{"formula": "O6 Si1 Sn1 Zn2", "sg": "R3", "case": "under biaxial strain of +3.6% in the (11-20) plane, other dimensions fixed", "xc": "r2SCAN+rVV10", "total energy per atom referenced to zero strain [meV atom⁻¹]": 37.62, "mean biaxial stress (tension positive) [GPa]": 15.76}
{"formula": "MgO2", "sg": "Pa-3", "case": "+3% uniaxial strain along [001], other dimensions held", "xc": "DFT-PBEsol", "total energy per atom referenced to zero strain [meV atom⁻¹]": 6.217, "applied uniaxial stress (σ > 0 for tension) [GPa]": 6.732}
{"formula": "Ni1 Si4 Ti1", "sg": "R-3m", "case": "uniaxial strain ∥ [11-20]: +0.75%", "xc": "PET-OMat-S (machine-learned potential)", "total energy per atom referenced to zero strain [meV atom⁻¹]": 0.318, "applied uniaxial stress (σ > 0 for tension) [GPa]": 0.899}
{"formula": "Cs1 H4 K1 Rb2", "sg": "P4/mmm", "case": "(001) plane strained biaxially by -4.5%", "xc": "revTPSS", "total energy per atom referenced to zero strain [meV atom⁻¹]": 12.70, "mean biaxial stress (tension positive) [GPa]": -1.720}